Simulation summary

Compound  Symmetry  System  Functional  Result
Fe6CoGe  P4/mmm  -  PBEsol  N(E) within ~0.2 eV of EF 0.808 states/eV per atom; spin polarization around the Fermi energy -29.73 %; largest atomic spin magnetic moment 2.389 Bohr magnetons
Ca2GeO4  No. 40  cell parameters taken from Sr2GeO4  r2SCAN  average nearest-neighbour interatomic distance 1.947 angstrom
Sn2As2Se5  No. 164  P-3m1 site ordering, fraction of unlike pairs = 0%  PBEsol  N(E) within ~0.4 eV of EF 0.409 states/eV per atom
NaMnO2  No. 2  -  PET-OMat-S (machine-learned potential)  shear modulus (VRH average) 62.89 GPa; Hill-averaged Young's modulus 152.6 GPa; Poisson's ratio νH in the Hill approximation 0.213; polycrystalline P-wave velocity 6.545 km/s; polycrystalline shear wave velocity 3.951 km/s; θD^el 579.1 K